HgCuSI (space group Pna21), (010) surface plane, film 8.3 angstroms in thickness
functional: DFT (PBEsol)
computed band gap: 1.02 eV

TaSmNaKO5 (space group P4/nmm), (100) surface plane, film 5.7 angstroms in thickness
functional: hybrid DFT (HSE06)
net spin moment: 0.56 μB per atom